Calculated properties

Calculations on orthorhombic VPO4 in Cmcm (temperature: 600) with HSE06 hybrid DFT yield a share of the heat-carrying phonons' scattering that is by four-phonon collisions at 600 K by the Boltzmann equation in HSE06 of 7.2 % and a free path beyond which half of the heat is carried at 600 K by the Boltzmann equation in HSE06 of 19.0 nm. Calculations on huntite-type LaFe3(BO3)4 (temperature: 600) with HSE06 hybrid DFT yield a share of the heat-carrying phonons' scattering that is by four-phonon collisions at 600 K by the Boltzmann equation in HSE06 of 24.7 % and a free path beyond which half of the heat is carried at 600 K by the Boltzmann equation in HSE06 of 3.8 nm.